With PBEsol, we obtain for K2 P1 Pt8(031) surface in Amm2 a surface energy of 1.28 J/m².
Calculations on the (101) surface of NaMnZnIn14As16 in C2 with r²SCAN yield a surface energy of 0.52 J/m².
Calculations on Ca2 Ge3 Th2(301) surface in I2_13 with r²SCAN yield a surface energy of 1.08 J/m².
With r²SCAN, we obtain for Au2 O3 Si1(001) surface in C2/c a surface energy of 0.58 J/m².